Calculated properties

When tetragonal SrRu$_{2}$Ge$_{2}$ (I4/mmm, #139) is calculated with AM05, the density of states within about 0.4 eV of the Fermi level is 0.522 states/eV per atom.

We ran DFT-PBEsol on monoclinic ZrTiN$_{2}$ (C2/m, #12) (remark: doubtful: it relaxed to a cell whose proportions differ from the given one's by over 8%) and found that its density of states within about 0.4 eV of the Fermi level is 0.383 states/eV per atom and its highest zone-centre vibration of the computed cell is 549.0 cm⁻¹.

We ran DFT-r2SCAN on orthorhombic Co$_{2}$Pd$_{3}$Pt$_{3}$ (Fmmm, #69) and found that its density of states within about 0.4 eV of the Fermi level is 0.982 states/eV per atom, its spin polarisation near the Fermi level is -41.46 %, its highest zone-centre vibration of the computed cell is 248.4 cm⁻¹ and its largest spin moment on one atom is 2.294 μB.

When rhombohedral Ga (R-3m, #166) is calculated with DFT (LDA), the density of states within about 0.4 eV of the Fermi level is 0.263 states/eV per atom.